Within LDA, Ca2AlSb (calcium aluminum antimonide) (No. 38) is found to have a wavenumber of the lowest-lying optical phonon at the Brillouin zone centre (negative if imaginary) of 85.88 1/cm.
intermetallic Ce3Ga (No. 221) (at 2 GPa) was studied in LDA, where its wavenumber of the lowest-lying optical phonon at the Brillouin zone centre (negative if imaginary) equals 42.41 1/cm.
Ta6CN2 (No. 149) was studied in PET-OMAD-S (machine-learned potential), where its wavenumber of the lowest-lying optical phonon at the Brillouin zone centre (negative if imaginary) equals 103.1 1/cm.
Within PBE, beta-quartz germanium dioxide is found to have a wavenumber of the lowest-lying optical phonon at the Brillouin zone centre (negative if imaginary) of -108.9 1/cm.
CuAu-I ordered InGaAs2 (P-4m2) was studied in r²SCAN+rVV10+SOC, where its wavenumber of the lowest-lying optical phonon at the Brillouin zone centre (negative if imaginary) equals 62.19 1/cm.
YSc2N3 (Immm) (at 6 GPa) was studied in r²SCAN, where its wavenumber of the lowest-lying optical phonon at the Brillouin zone centre (negative if imaginary) equals 190.6 1/cm.
VNi2Si (vanadium nickel silicide) (No. 225) was studied in SevenNet-l3i5 (machine-learned potential), where its wavenumber of the lowest-lying optical phonon at the Brillouin zone centre (negative if imaginary) equals 93.64 1/cm.
CdMnO2 (R-3m) was studied in SevenNet-l3i5 (machine-learned potential), where its wavenumber of the lowest-lying optical phonon at the Brillouin zone centre (negative if imaginary) equals 108.9 1/cm.
Within MACE-MPA-0 (machine-learned potential), Pb3Si (R3m) is found to have a wavenumber of the lowest-lying optical phonon at the Brillouin zone centre (negative if imaginary) of 28.35 1/cm.
intermetallic RuCuAl2 (No. 123) (-3% biaxial strain in the (100) plane, other dimensions held) was studied in PBE, where its wavenumber of the lowest-lying optical phonon at the Brillouin zone centre (negative if imaginary) equals 156.5 1/cm.
Within PBEsol+U, Cu2InGaO4 (copper indium gallium oxide) (No. 164) is found to have a wavenumber of the lowest-lying optical phonon at the Brillouin zone centre (negative if imaginary) of 28.84 1/cm.
Within MACE-MPA-0 (machine-learned potential), SnGe3S2Se2 (No. 44) is found to have a wavenumber of the lowest-lying optical phonon at the Brillouin zone centre (negative if imaginary) of -115.6 1/cm.
Within PET-OMAD-S (machine-learned potential), Al3B3N4Sb2 (No. 8) is found to have a wavenumber of the lowest-lying optical phonon at the Brillouin zone centre (negative if imaginary) of -77.96 1/cm.
MgZnSe2 (magnesium zinc selenide) (No. 186) was studied in PET-OMat-S+D3(BJ) (machine-learned potential), where its wavenumber of the lowest-lying optical phonon at the Brillouin zone centre (negative if imaginary) equals 32.02 1/cm.
Within MACE-MPA-0 (machine-learned potential), ScGaO3 (scandium gallium oxide) (No. 221) is found to have a wavenumber of the lowest-lying optical phonon at the Brillouin zone centre (negative if imaginary) of -230.8 1/cm.
Within PET-OMat-S (machine-learned potential), Cd3ZnSeTe3 (No. 160) is found to have a wavenumber of the lowest-lying optical phonon at the Brillouin zone centre (negative if imaginary) of 24.60 1/cm.
Within MACE-MPA-0 (machine-learned potential), intermetallic NbAl12 (No. 204) is found to have a wavenumber of the lowest-lying optical phonon at the Brillouin zone centre (negative if imaginary) of 126.8 1/cm.
boron arsenide (BAs) (No. 194) was studied in GFN1-xTB (tight binding), where its wavenumber of the lowest-lying optical phonon at the Brillouin zone centre (negative if imaginary) equals -205.3 1/cm.
Within PET-OMat-S (machine-learned potential), Cd2SnS3 (cadmium tin sulfide) (No. 164) is found to have a wavenumber of the lowest-lying optical phonon at the Brillouin zone centre (negative if imaginary) of 35.57 1/cm.
fluorite-type cobalt disilicide (No. 225) was studied in PET-MAD-S 1.6 (machine-learned potential), where its wavenumber of the lowest-lying optical phonon at the Brillouin zone centre (negative if imaginary) equals 302.1 1/cm.
CuBiO3 (copper bismuth oxide) (No. 167) was studied in SevenNet-0 (machine-learned potential), where its wavenumber of the lowest-lying optical phonon at the Brillouin zone centre (negative if imaginary) equals 48.03 1/cm.
SnSiGe2 (No. 25) (at 1 GPa) was studied in GFN1-xTB (tight binding), where its wavenumber of the lowest-lying optical phonon at the Brillouin zone centre (negative if imaginary) equals 37.86 1/cm.
Within PBEsol, Cu2CN2 (No. 139) (-1.5% biaxial strain in the (100) plane) (remark: doubtful) is found to have a wavenumber of the lowest-lying optical phonon at the Brillouin zone centre (negative if imaginary) of 43.27 1/cm.
Within GFN1-xTB (tight binding), Al5P3As2 (No. 119) is found to have a wavenumber of the lowest-lying optical phonon at the Brillouin zone centre (negative if imaginary) of 63.72 1/cm.
Within LDA, PbGeC2 (No. 115) is found to have a wavenumber of the lowest-lying optical phonon at the Brillouin zone centre (negative if imaginary) of 134.1 1/cm.
Ag2YAuCl6 (silver yttrium gold chloride) (No. 225) was studied in SevenNet-0 (machine-learned potential), where its wavenumber of the lowest-lying optical phonon at the Brillouin zone centre (negative if imaginary) equals -103.5 1/cm.
Within PBE, InGaPSb (Pmm2) (-2.4% biaxial strain in the (001) plane, other dimensions held) is found to have a wavenumber of the lowest-lying optical phonon at the Brillouin zone centre (negative if imaginary) of 43.54 1/cm.
Within PET-MAD-S 1.6 (machine-learned potential), a two-dimensional (2D) nanosheet of MoSeTe (+1% biaxial strain in its plane) is found to have a wavenumber of the lowest-lying optical phonon at the Brillouin zone centre (negative if imaginary) of 128.1 1/cm.
MoSi2-type Hf2Cu (No. 139) (-1.6% biaxial strain in the (001) plane) was studied in SevenNet-l3i5 (machine-learned potential), where its wavenumber of the lowest-lying optical phonon at the Brillouin zone centre (negative if imaginary) equals 97.75 1/cm.
Within PBEsol, a two-dimensional (2D) nanosheet of thallium iodide (TlI) is found to have a wavenumber of the lowest-lying optical phonon at the Brillouin zone centre (negative if imaginary) of 20.67 1/cm.
Pb2TiZrO6 (lead titanium zirconium oxide) (No. 25) was studied in MACE-MPA-0 (machine-learned potential) (remark: doubtful: it relaxed to a cell whose proportions differ from the given one's by over 8%), where its wavenumber of the lowest-lying optical phonon at the Brillouin zone centre (negative if imaginary) equals 37.41 1/cm.
HfZrN2 (P4/mmm) (-0.8% biaxial strain in the (001) plane) was studied in PET-MAD-S 1.6 (machine-learned potential), where its wavenumber of the lowest-lying optical phonon at the Brillouin zone centre (negative if imaginary) equals 145.3 1/cm.